First-principles data

When C₄H₅N₃O₅ (#36) is calculated with r²SCAN+rVV10, the average atomic basin volume of carbon from Bader analysis is 5.3 Å3, the average atomic basin volume of hydrogen from Bader analysis is 2.0 Å3, the average atomic basin volume of oxygen from Bader analysis is 16.1 Å3 and the average atomic basin volume of nitrogen from Bader analysis is 14.0 Å3.

When Ca₃Ni₆PtC₂ (#166) is calculated with r2SCAN, the average atomic basin volume of calcium from Bader analysis is 12.5 Å3, the average atomic basin volume of nickel from Bader analysis is 13.5 Å3, the average atomic basin volume of platinum from Bader analysis is 24.8 Å3 and the average atomic basin volume of carbon from Bader analysis is 8.7 Å3.

We ran r2SCAN on Ra₂CaPaO₆ (#12) and found that its average atomic basin volume of radium from Bader analysis is 27.4 Å3, its average atomic basin volume of calcium from Bader analysis is 11.3 Å3, its average atomic basin volume of protactinium from Bader analysis is 14.9 Å3 and its average atomic basin volume of oxygen from Bader analysis is 15.5 Å3.

When Fe₂Pd₈Zn (#12) is calculated with r2SCAN, the average atomic basin volume of iron from Bader analysis is 10.6 Å3, the average atomic basin volume of palladium from Bader analysis is 15.8 Å3 and the average atomic basin volume of zinc from Bader analysis is 11.5 Å3.

When RhPtIn₂ (#123) is calculated with r2SCAN, the average atomic basin volume of platinum from Bader analysis is 20.6 Å3, the average atomic basin volume of rhodium from Bader analysis is 18.1 Å3 and the average atomic basin volume of indium from Bader analysis is 14.8 Å3.

When Zr₅S₂ (#15) is calculated with r2SCAN, the average atomic basin volume of zirconium from Bader analysis is 19.2 Å3 and the average atomic basin volume of sulfur from Bader analysis is 20.7 Å3.

We ran r2SCAN on LiInAs (#164) and found that its average atomic basin volume of lithium from Bader analysis is 3.8 Å3, its average atomic basin volume of indium from Bader analysis is 26.8 Å3 and its average atomic basin volume of arsenic from Bader analysis is 38.0 Å3.

When Ba₆AsTe₂I₃ (#12) is calculated with r²SCAN+rVV10, the average atomic basin volume of barium from Bader analysis is 30.8 Å3, the average atomic basin volume of arsenic from Bader analysis is 48.1 Å3, the average atomic basin volume of tellurium from Bader analysis is 54.2 Å3 and the average atomic basin volume of iodine from Bader analysis is 53.6 Å3.